Simulation summary

* AlCoRuNb (P4mm, no. 99), +1% uniaxial strain along [001]: PBEsol mean density of states in a window of roughly ±0.2 eV centred on E_F 0.753 states/eV per atom, ⟨v_F⟩ 2.827 10⁵ m/s, strain energy per atom 1.132 meV/atom, uniaxial stress (+ tensile, − compressive) 2.572 GPa
* CoAuCu (P3m1), at 5 GPa: rSCAN mean density of states in a window of roughly ±0.2 eV centred on E_F 0.582 states/eV per atom, largest single-site spin moment (m_max) 1.989 Bohr magnetons
* NiPtFe₂ (Pmmm, no. 47), on the lattice of Fe2PtPd: PBEsol mean density of states in a window of roughly ±0.2 eV centred on E_F 0.703 states/eV per atom, ⟨v_F⟩ 4.006 10⁵ m/s, degree of spin polarisation around E_F -53.06 %, largest single-site spin moment (m_max) 2.829 Bohr magnetons
* Na₂Br₃ (R3̄c, no. 167): PBE mean density of states in a window of roughly ±0.2 eV centred on E_F 1.266 states/eV per atom